{"compound": "surface reaction between Zn(C₂H₅)₂* and IrCl(CO)₃* giving Zn(C₂H₅)₂Cl* and Ir(CO)₃* on iridium (111)", "method": "rev-vdW-DF2", "remark": "this method missed its lab check; a reactant or product has no intact minimum; further bonds break past the saddle; the top lies below the separated reactants or products", "reaction barrier referenced to the separately adsorbed reactants [eV]": -0.01}
{"compound": "IrF* + H* → Ir* + HF* on the Si-terminated IrSi(011) surface (lattice parameters b < a < c)", "method": "r2SCAN+rVV10//rev-vdW-DF2", "remark": "the same calculation in rev-vdW-DF2 missed its lab check; the saddle is only one stage's, and another may be higher; DFT didn't follow the whole path", "reaction barrier referenced to the separately adsorbed reactants [eV]": 0.79}
{"compound": "reaction CHCHCHCHCH* + O* → CHCHCHCHC* + OH* on the Rh(111) surface", "method": "RPBE//rev-vdW-DF2", "reaction barrier referenced to the separately adsorbed reactants [eV]": 1.34}
{"compound": "reaction CH₃C(CH₂)N* + O* → CH₃C(CH)N* + OH* on the Mo(110) surface", "method": "optB88-vdW//rev-vdW-DF2", "remark": "the same calculation in rev-vdW-DF2 missed its lab check", "reaction barrier referenced to the separately adsorbed reactants [eV]": 1.31}
{"compound": "reaction RhH(PF₃)₄* + H* → Rh(PF₃)₄* + H₂* on the Al/Rh-terminated RhAl(110) surface", "method": "RPBE//rev-vdW-DF2", "remark": "the barrier may be too low, as DFT didn't follow the whole path", "reaction barrier referenced to the separately adsorbed reactants [eV]": 0.86}
{"compound": "reaction of Al(N(CH₃)₂)2* with TaF₅* to form Al(N(CH₃)₂)2F* and TaF₄* on Al-terminated Al₃Ta(110)", "method": "optB88-vdW//rev-vdW-DF2", "remark": "the same calculation in rev-vdW-DF2 missed its lab check", "reaction barrier referenced to the separately adsorbed reactants [eV]": 0.06}
{"compound": "reaction of adsorbed H₂O with adsorbed Cl to form adsorbed HCl and adsorbed OH on the Si-terminated (111) facet of NiSi₂", "method": "rev-vdW-DF2", "remark": "this method missed its lab check; a lower minimum lies just before the saddle; the top lies below the separated reactants or products", "reaction barrier referenced to the separately adsorbed reactants [eV]": 0.15}
{"compound": "the reaction C2H5* + O* → CH3CH* + OH* on Ru(10-11)", "method": "optB88-vdW//rev-vdW-DF2", "remark": "the same calculation in rev-vdW-DF2 missed its lab check", "reaction barrier referenced to the separately adsorbed reactants [eV]": 1.27}
{"compound": "the reaction Al(CH3)2ClI* + ScI2* → Al(CH3)ClI* + Sc(CH3)I2* on Al/Sc-terminated Al3Sc(111)", "method": "rev-vdW-DF2", "remark": "this method missed its lab check; close to its periodic image, so may depend on the cell's size; the barrier may be too low, as DFT didn't follow the whole path; a lower minimum lies just before the saddle; only an estimate, as no saddle converged", "reaction barrier referenced to the separately adsorbed reactants [eV]": 1.11}
{"compound": "reaction Ni(EtCp)2* + H* → Ni(EtCp)* + EtCpH* on Ni/Si-terminated NiSi(111)", "system": "EtCpH: 1-ethylcyclopentadiene", "method": "RPBE//rev-vdW-DF2", "remark": "the path may rise further; only an estimate, as no saddle converged", "reaction barrier referenced to the separately adsorbed reactants [eV]": 1.89}
{"compound": "reaction MoO2Cl2* + SiCl3* → MoO2Cl* + SiCl4* on Si-terminated hexagonal MoSi2(10-11)", "method": "r2SCAN+rVV10//rev-vdW-DF2", "remark": "the same calculation in rev-vdW-DF2 missed its lab check; the surface itself rearranges; close to its periodic image, so may depend on the cell's size; only an estimate, as no saddle converged; further bonds break past the saddle", "reaction barrier referenced to the separately adsorbed reactants [eV]": 0.99}
{"compound": "surface step Al(CH₃)₂* + NiCl₂* → Al(CH₃)₂Cl* + NiCl* on the Al/Ni-terminated (110) face of NiAl", "method": "RPBE//rev-vdW-DF2", "remark": "the saddle is only one stage's, and another may be higher; DFT didn't follow the whole path", "reaction barrier referenced to the separately adsorbed reactants [eV]": 0.60}
{"compound": "reaction Ti(CH3)* + H* → Ti* + CH4* on Si-terminated C54-TiSi2(111)", "method": "rev-vdW-DF2", "remark": "this method missed its lab check; the saddle is only one stage's, and another may be higher; DFT didn't follow the whole path", "reaction barrier referenced to the separately adsorbed reactants [eV]": 0.39}
{"compound": "surface step Al(C₂H₅)₂* + CoCl₂* → Al(C₂H₅)₂Cl* + CoCl* on the Al/Co-terminated (110) face of CoAl", "method": "RPBE//rev-vdW-DF2", "remark": "the saddle has no imaginary mode on a rigid slab; close to its periodic image, so may depend on the cell's size; the saddle is only one stage's, and another may be higher; the barrier may be too low, as DFT didn't follow the whole path; DFT didn't follow the whole path", "reaction barrier referenced to the separately adsorbed reactants [eV]": 0.39}
{"compound": "the reaction Al(CH3CH(CH2)CH3)2* + TiBr4* → Al(CH3CH(CH2)CH3)2Br* + TiBr3* on Al-terminated γ-TiAl(110)", "method": "r2SCAN+rVV10//rev-vdW-DF2", "remark": "the same calculation in rev-vdW-DF2 missed its lab check; the energy of spin polarization is rev-vdW-DF2's; the program warned about an electronic state; close to its periodic image, so may depend on the cell's size; a lower minimum lies just before the saddle; the slab's lower magnetic state isn't used", "reaction barrier referenced to the separately adsorbed reactants [eV]": 0.29}
{"compound": "surface reaction MoNCl₃(ads) + H(ads) → MoNCl₂(ads) + HCl(ads) on Mo/N-terminated β-Mo₂N(001)", "method": "rev-vdW-DF2", "remark": "this method missed its lab check; the program warned about an electronic state; only an estimate, as no saddle converged", "reaction barrier referenced to the separately adsorbed reactants [eV]": 2.25}
{"compound": "SiH₄* + F* → SiH₃* + HF* on Ru/Si-terminated CsCl-type RuSi(110)", "method": "RPBE//rev-vdW-DF2", "reaction barrier referenced to the separately adsorbed reactants [eV]": 1.36}
{"compound": "reaction CuCl* + Zn* → ZnCl* + Cu* on Cu(111)", "method": "RPBE//rev-vdW-DF2", "remark": "the saddle is only one stage's, and another may be higher; a lower minimum lies just before the saddle; DFT didn't follow the whole path; the top lies below the separated reactants or products", "reaction barrier referenced to the separately adsorbed reactants [eV]": -0.25}
{"compound": "reaction of adsorbed RuCl₄ with adsorbed H to form adsorbed RuCl₃ and adsorbed HCl on the Al-terminated (100) facet of RuAl", "method": "rev-vdW-DF2", "remark": "this method missed its lab check; only an estimate, as no saddle converged", "reaction barrier referenced to the separately adsorbed reactants [eV]": 2.72}
{"compound": "O* + HI* → OH* + I* on PtSi(011) (Si termination, cell axes b < a < c)", "method": "rev-vdW-DF2", "remark": "this method missed its lab check; the surface itself rearranges; the top lies below the separated reactants or products", "reaction barrier referenced to the separately adsorbed reactants [eV]": -0.03}
{"compound": "reaction of adsorbed MoO₂Br₂ with adsorbed H to form adsorbed MoO₂Br and adsorbed HBr on the Si-terminated (110) facet of Mo₃Si", "method": "r2SCAN+rVV10//rev-vdW-DF2", "remark": "the same calculation in rev-vdW-DF2 missed its lab check; only an estimate, as no saddle converged", "reaction barrier referenced to the separately adsorbed reactants [eV]": 1.72}
{"compound": "the reaction CuH* + H* → Cu* + H2* on Al-terminated θ-CuAl2(001)", "method": "RPBE//rev-vdW-DF2", "remark": "the saddle is only one stage's, and another may be higher; a lower minimum lies just before the saddle; DFT didn't follow the whole path", "reaction barrier referenced to the separately adsorbed reactants [eV]": 0.72}
{"compound": "reaction of adsorbed HCl with adsorbed O to form adsorbed OH and adsorbed Cl on Ni-terminated δ-Ni₂Si(100) (unit cell with b < a < c)", "method": "RPBE//rev-vdW-DF2", "reaction barrier referenced to the separately adsorbed reactants [eV]": 0.12}
{"compound": "reaction CCHCHC* + O* → CCHCC* + OH* on the W(110) surface", "method": "optB88-vdW//rev-vdW-DF2", "remark": "the same calculation in rev-vdW-DF2 missed its lab check", "reaction barrier referenced to the separately adsorbed reactants [eV]": 2.43}
{"compound": "reaction CH₃NC(CH₃)NC* + O* → CH₂NC(CH₃)NC* + OH* on the Ni(111) surface", "method": "optB88-vdW//rev-vdW-DF2", "remark": "the same calculation in rev-vdW-DF2 missed its lab check", "reaction barrier referenced to the separately adsorbed reactants [eV]": 1.24}
{"compound": "reaction of Ti(CH₃CH(CH₃)O)(NH₂)* with H* to form Ti(NH₂)* and CH₃CH(CH₃)OH* on N/Ti-terminated TiN(100)", "method": "rev-vdW-DF2", "remark": "this method missed its lab check", "reaction barrier referenced to the separately adsorbed reactants [eV]": 2.36}
{"compound": "reaction Ta(N(CH3)2)2* + H* → Ta(N(CH3)2)* + HN(CH3)2* on N-terminated ε-TaN(10-11)", "method": "rev-vdW-DF2", "remark": "this method missed its lab check; the saddle is only one stage's, and another may be higher; DFT didn't follow the whole path", "reaction barrier referenced to the separately adsorbed reactants [eV]": 2.07}